Calculated properties

| Crystal | System | Theory | Remark | ⁶⁷Zn quadrupolar coupling constant C_Q [MHz] |
|---|---|---|---|---|
| amorphous In-Zn-O with In:Zn = 1:5 | Zn atom (bonded to 4 O; 3.37 Å from the defect) at an O vacancy (charge +2; the missing O was bonded to 1 In and 2 Zn; nearest metals In at 2.1 Å, Zn at 2.3 Å, Zn at 2.4 Å, Zn at 3.1 Å and Zn at 3.1 Å) | HSE06 on r²SCAN geometries | such values missed their lab check; a learned potential made the glass; the sign means little, as η is near 1 | -14.0 |
| amorphous Ga-Zn oxide (Ga:Zn = 1:5) | Zn atom (bonded to 4 O at 1.92 to 2.26 Å), defect-free, quenched sample 6 | LAK on r²SCAN geometries | such values missed their lab check; a learned potential made the glass | 34.2 |